formula; space group; case; method; surface energy [J/m2]
tetragonal Pd4S; P-42_1c, tetragonal; (100) surface plane; r2SCAN; 1.2